a threefold-coordinated Ge with two Si and one Ge neighbours and an unpaired dangling bond, near SiO2 on relaxed Si0.5Ge0.5(001) (1.4 Å into the Si0.5Ge0.5 from interface 1, total charge 0, reaction: Ge• + H2O → Ge-OH + H) was studied in RPBE (remark: one path at one site in one model; the released atom ends up bonded, not free; more than one step, with one saddle converged; not checked against measurements), where its ETS − E(DB⁰) − E(H2O, gas) equals 2.18 eV.

a Si dangling bond (Si₂Ge back-bonds) near the interface of SiO2 with Si0.75Ge0.25(110) strained to the Si lattice (0.8 Å into the Si0.75Ge0.25 from interface 2, total charge 0, reaction: Si• + H2O → Si-OH + H) was studied in LC-ωPBE (remark: one path at one site in one model; the bonds that change differ from those named; the released atom ends up bonded, not free; an end point may not be fully relaxed; not checked against measurements), where its ETS − E(DB⁰) − E(H2O, gas) equals 1.31 eV and its energy of the final state with respect to the neutral dangling bond plus free H2O equals 0.85 eV.

Within RPBE, a Si dangling bond (backed by three O) near the interface of SiO2 on Si(001) (model 4) (3.3 Å into the amorphous SiO2 from interface 1, total charge 0, reaction: Si• + H2O → Si-OH + H) (remark: one path at one site in one model; the bonds that change differ from those named; a higher saddle may be missing; only one step of a longer route, starting from an intermediate; not checked against measurements) is found to have an ETS − E(DB⁰) − E(H2O, gas) of 0.68 eV.

Within r²SCAN, a threefold-coordinated Si with two C and one O neighbours near the SiO2/3C-SiC(001) interface (0.8 Å into the 3C-SiC from interface 1, total charge 0, reaction: Si• + H2O → Si-OH + H) (remark: one path at one site in one model; the bonds that change differ from those named; a higher saddle may be missing; more than one step, with one saddle converged; not checked against measurements) is found to have an ETS − E(DB⁰) − E(H2O, gas) of 2.03 eV.